First-principles data

CO/Mo(321) adsorption system by RPBE//rev-vdW-DF2 (remark: the same calculation in rev-vdW-DF2 missed its lab check on binding energies) -> adsorption free energy in the harmonic approximation at 200 °C and 10 Pa -0.44 eV, adsorption free energy in the harmonic approximation at 300 °C and 10 Pa -0.20 eV, adsorption free energy in the harmonic approximation at 400 °C and 10 Pa 0.03 eV
CH(CH2CH3)CH2CH2CH2CH2 ring adsorbed on Ru(10-11) by optB88-vdW//rev-vdW-DF2 (remark: the same calculation in rev-vdW-DF2 missed its lab check on binding energies) -> adsorption free energy in the harmonic approximation at 200 °C and 10 Pa 0.16 eV, adsorption free energy in the harmonic approximation at 300 °C and 10 Pa 0.42 eV, adsorption free energy in the harmonic approximation at 400 °C and 10 Pa 0.67 eV
adsorbed MoI3 on the Mo–Si-terminated t-MoSi2(110) surface (t = tetragonal) by r2SCAN+rVV10//rev-vdW-DF2 (remark: the same calculation in rev-vdW-DF2 missed its lab check on binding energies) -> adsorption free energy in the harmonic approximation at 200 °C and 10 Pa -4.05 eV, adsorption free energy in the harmonic approximation at 300 °C and 10 Pa -3.75 eV, adsorption free energy in the harmonic approximation at 400 °C and 10 Pa -3.45 eV